Simulation summary

The band of the symmetric Si-H stretch of SiH3 bonded to Si (one mode per cell) at the reacting site after the step SiH4(g) → SiH3* + H* (at an adatom and the nearest rest atom (bare Si and bare Si)) on clean Si(111)-2×2 with adatoms (1.5 nm² cell) was studied in rev-vdW-DF2 (remark: the product may have lower forms), where its mean length of the bonds involved in the stretch equals 1.498 Å. Within r2SCAN-D4//ωB97X-D3(BJ), the gas-phase dissociative ionization e⁻ + Mg(iPr-amd) → Mg⁺ + iPr-amd + 2 e⁻ (iPr-amd: N,N'-diisopropylacetamidinato) (remark: not checked against measurements) is found to have a thermochemical threshold at 0 K of 10.02 eV. Within r²SCAN, the fcc Ir Σ9 (221)[1-10] symmetrical tilt grain boundary containing S (substitutional at Ir site, 1.13 solute atoms/nm²) is found to have a nearest-neighbour S–Ir spacing (minimum) of 2.28 Å, a Bader partial charge on the S solute of -0.20 e and a change in grain boundary normal expansion with respect to the clean boundary of 0.02 Å. A substitutional manganese impurity at the silicon site (Mn_Si) in 4H-SiC (4H polytype, charge -2, spin 5/2, on the hexagonal site of Si, about C3v symmetry, nucleus: Mn with 4 C at 2.06 to 2.07 Å, part of the defect and with the most spin) was studied in HSE (remark: transition-metal guests' couplings missed their lab check; the orbital term is left out, and may be large), where its ⁵⁵Mn Fermi contact parameter equals -76.4 MHz and its dipolar part T of the ⁵⁵Mn hyperfine interaction (A∥ = a_iso + 2T) equals -0.37 MHz. Within a collision-limit estimate on ωB97M-V//PBE0-D3(BJ), the gas-phase reaction WPhCl5 → WCl5 + Ph (remark: not checked against measurements; spin-orbit coupling is treated only roughly) is found to have a log₁₀ of the upper-bound high-pressure-limit rate coefficient in s⁻¹ at 200 °C of 6.4, a log₁₀ of the upper-bound high-pressure-limit rate coefficient in s⁻¹ at 300 °C of 8.7 and a log₁₀ of the upper-bound high-pressure-limit rate coefficient in s⁻¹ at 400 °C of 10.2. Within HSE06 on r2SCAN geometries, 4H-SiC (space group P6₃mc) in which Bi replaces 6.25% of the C atoms (3.0×10²¹ cm⁻³) (neutral dopants periodically arranged on hexagonal sites (4 Si neighbors, symmetry 3m), undoped lattice constants from r2SCAN, SOC omitted) (remark: not checked against measurements; another form is close in energy, and other methods may prefer it; the valence band edge is ill-defined) is found to have a calculated mean energy of the third-lowest minority-spin impurity band in the gap (above the valence band edge) of 2.23 eV, a calculated bottom of the third-lowest minority-spin impurity band in the gap (above the valence band edge) of 2.04 eV, a calculated top of the third-lowest minority-spin impurity band in the gap (above the valence band edge) of 2.78 eV, a filling of the third-lowest minority-spin impurity band in the gap of 33 %, a share on Bi of the third-lowest minority-spin impurity band in the gap of 37 % and a share on Bi's neighbors of the third-lowest minority-spin impurity band in the gap of 22 %. Within r²SCAN, an O atom (bonded to 2 In and 1 Zn at 1.95 to 2.08 Å) in amorphous 3:1:2 indium-gallium-zinc oxide (defect-free, melt-quenched sample 7) (remark: such values missed their lab check; a learned potential made the glass) is found to have a ¹⁷O quadrupolar coupling constant C_Q of 3.31 MHz and an EFG tensor asymmetry of 0.04. Within r²SCAN, a Ga atom (bonded to 4 O; 3.76 Å from the defect) at an O vacancy (charge 0; the missing O was bonded to 3 In; nearest metals In at 1.8 Å, In at 2.2 Å, In at 2.3 Å, In at 2.8 Å and Ga at 3.8 Å) in In-Ga-O in the amorphous phase (In:Ga at. ratio 3:1) (remark: not checked against measurements; a learned potential made the glass; with the core hole its sign may differ) is found to have a ΔEB(Ga 1s, initial state) with respect to the pristine-film Ga average of 0.08 eV and an initial-state Ga 1s core-level binding energy shift relative to the same atom in the defect-free structure of 0.09 eV.